Calculated properties

* HfO$_{2}$($\bar{1}$11) (monoclinic, clean surface), surface Hf atom (bonded to 6 O, and to C of the adsorbate; 1.1 Å below the adsorbate-free surface's top heavy atom) beside intact adsorbed CO, coverage 0.76 per nm²: r2SCAN on r2SCAN+rVV10 geometries ground-state q$_{Bader}$(Hf) 2.63 e, Bader atomic charge q(Hf) in the core-hole final state, hole charge counted 2.76 e
* amorphous Ga$_{2}$O$_{3}$, Ga atom (bonded to 4 O; 2.87 Å from the defect) at an O vacancy holding two H (charge 0; as two H on metals; the missing O was bonded to 3 Ga; nearest metals Ga at 1.8 Å, Ga at 1.9 Å, Ga at 2.0 Å, Ga at 2.8 Å and Ga at 3.2 Å): r2SCAN (remark: such values missed their lab check; a learned potential made the glass) C_Q (e²qQ/h) of ⁷¹Ga 13.5 MHz, asymmetry η$_{Q}$ of the quadrupole coupling tensor 0.44